Calculated properties

Task: estimate the PBEsol+D3(BJ) result for ordered Mg0.5Zn0.5Te (No. 122).
Answer: theoretical electronic band gap 1.63 eV

Task: estimate the DFT-LDA result for the (101) facet of Ca4AlSn3 (No. 140) (thickness t = 13.3 Å) (remark: doubtful: it includes the strain energy of another functional's geometry).
Answer: specific surface energy 0.88 J m⁻²

Q: What does HSE06@PBE give for the (110) facet of antifluorite lithium sulfide (No. 225) (thickness t = 4.0 Å)?
A: The EA is 1.61 eV.

Task: estimate the SCAN result for a neutral vacancy on the antimony sublattice (V_Sb) (site 2 of 2) in ordered InAs0.2Sb0.8 (No. 8) (30 atoms per supercell, pure elements as reference) (remark: doubtful: it includes the strain energy of another functional's geometry).
Answer: defect formation enthalpy ΔH_f 2.52 eV

Q: What does r2SCAN+D3(BJ) give for Ba2Au6SiGe (No. 99) (remark: doubtful: it includes the strain energy of another functional's geometry)?
A: The heat of formation is -0.59 eV atom⁻¹.

Q: What does DFT (PBEsol) give for the (001) facet of K2UO4 (potassium uranate) (No. 139) (thickness t = 19.8 Å)?
A: The ionisation energy is 4.01 eV.

Task: estimate the PBEsol+DMFT result for the (10-10) facet of WCoGe (No. 189) (thickness t = 10.4 Å) (remark: doubtful: the cells may differ in a second way, such as a distortion that only some of them made, so their differences needn't come from the stated change).
Answer: quasiparticle mass enhancement 1/Z 1.267

Q: What does PET-OMat-S (machine-learned potential) give for substitutional bismuth on the lead site (Bi_Pb) (site 1 of 4) in Pb7Se2Te5 (No. 2) (1-in-14 replacement)?
A: The substitutional energy is 0.73 eV.